Calculated properties

vdW-DF run on Ti3MoS4Se2Te2 in Cm, no. 8 (remark: doubtful: it includes the strain energy of another functional's geometry) finished: energy of mixing from Mo2S2SeTe and Ti2S2SeTe in the Pm structure = 32.57 meV/atom
vdW-DF run on TiMoS2SeTe in Pm, no. 6 (remark: doubtful: it includes the strain energy of another functional's geometry) finished: energy of mixing from Mo2S2SeTe and Ti2S2SeTe in the Pm structure = 39.95 meV/atom